DFT results

When Zn4Te3S (space group P-43m) is calculated with PBEsol+U (remark: doubtful: it includes the strain energy of another functional's geometry), the energy of mixing ΔE_mix (reference states: ZnS and ZnTe, both in space group F-43m) is 42.51 meV atom⁻¹.